First-principles data

- Cu9Si2O8(NO3) (P1), (11-1) surface: DFT-r2SCAN (remark: may be polar) surface energy per unit area 0.35 J m⁻²
- magnesium indium telluride (MgIn2Te4) (No. 82): DFT-r2SCAN ΔHf -0.64 eV/atom